* Ba2BiSbO6 (R-3): r2SCAN shifted to the HSE06 gap n⊥c (λ = 589 nm) 2.24, nc(589 nm) 2.21
* Li6Te2S (I4/mmm): DFT (r2SCAN) first-neighbor distance r(Li–S) 2.60 Å, first-neighbor distance r(Li–Te) 2.76 Å
* Sc4CBr4Cl (C2/m): r2SCAN+rVV10 number of electrons in occupied 3d states per Sc atom 1.8, occupied Sc 3d band center relative to the Fermi level -2.87 eV, number of electrons in occupied 2p states per C atom 3.5, occupied C 2p band center relative to the Fermi level -3.03 eV, number of electrons in occupied 4p states per Br atom 5.3, occupied Br 4p band center relative to the Fermi level -5.62 eV
* Ba2Rh2Si (barium rhodium silicide) (C2/c): DFT (r2SCAN) 400–700 nm absorption cross section per volume of a sphere in water in the small-particle limit 17 μm²/μm³, 700–1350 nm absorption cross section per volume of a sphere in water in the small-particle limit 6.1 μm²/μm³
* SnSe (I4mm): r2SCAN+rVV10 average QTAIM atomic volume of Sn 23.7 Å^3, average QTAIM atomic volume of Se 30.1 Å^3
* intermetallic Sc2RuSn2 (C2/m): DFT (r2SCAN) reflectivity at 450 nm 45 %, reflectivity at 550 nm 51 %, reflectivity at 633 nm 53 %, reflectivity at 650 nm 53 %
* alpha-KMo2O2(PO4)(P2O7): r2SCAN+U bulk-to-shear modulus ratio 1.60, longitudinal wave speed cL 4.57 km s⁻¹, transverse wave speed cT 2.67 km s⁻¹, vm 2.96 km s⁻¹, Debye temperature θD 364 K, minimal lattice thermal conductivity (k_min) 0.94 W m⁻¹ K⁻¹
* Bi2NiHfO6 (bismuth nickel hafnium oxide) (P21/c): r2SCAN+U elastic stiffness constant C11 246 GPa, elastic stiffness constant C12 116 GPa, elastic stiffness constant C13 118 GPa, elastic stiffness constant C22 236 GPa, elastic stiffness constant C23 122 GPa, elastic stiffness constant C33 240 GPa